rev-vdW-DF2 run on CoNi4Fe3 (I4/mmm, tetragonal) (remark: doubtful) finished: magnetic moment per atom = 1.48 μ_B/atom
r2SCAN meta-GGA run on LaNi7O12 (Im-3, cubic), on the lattice of LuNi7O12 finished: magnetic moment per atom = 0.35 μ_B/atom
PBE+U run on SrFeVF7 (C2, monoclinic) finished: magnetic moment per atom = 0.00 μ_B/atom
r2SCAN meta-GGA run on CoRuNi2 (Pmm2, orthorhombic), Pmm2 order finished: magnetic moment per atom = 0.86 μ_B/atom
HSEsol run on Rb2VBr5 (I4mm, tetragonal) finished: magnetic moment per atom = 0.25 μ_B/atom
AM05 run on PbRhF6 (R-3m, rhombohedral), on the lattice of BaRhF6 (remark: doubtful: the smearing may have much effect on the result) finished: magnetic moment per atom = 0.11 μ_B/atom
r2SCAN meta-GGA run on ReF6 (R-3) finished: magnetic moment per atom = 0.14 μ_B/atom
DFT (PBEsol) run on Co2AgAl4 (R-3m), spins ferromagnetic finished: magnetic moment per atom = 0.16 μ_B/atom